DFT results

| crystal | symmetry | system | functional | effective mass of electrons [m_0] |
|---|---|---|---|---|
| ordered Ge$_{0.75}$Si$_{0.25}$O$_2$ | Cmmm | +1.5% (100) biaxial strain | AM05 | 0.23 |